Calculated properties

We ran HSE06 on r2SCAN geometries on an O atom (neighbours Zn at 1.99 Å (which has 3 O), Ga at 1.99 Å (5 O), Ga at 2.05 Å (5 O), In at 2.20 Å (6 O); 2.74 Å from the defect) at an O vacancy (charge 0; the missing O was bonded to 1 Ga and 2 Zn; nearest metals Ga at 1.5 Å, Zn at 1.7 Å, Zn at 1.9 Å, Ga at 2.7 Å and Ga at 2.7 Å) in InGaZnO₄ quenched into the amorphous state at 270 K ps⁻¹ (remark: such values missed their lab check; a learned potential made the glass; includes a lasting rearrangement of the glass) and found that its quadrupole coupling C_Q of ¹⁷O is -1.35 MHz and its field-gradient asymmetry η is 0.29.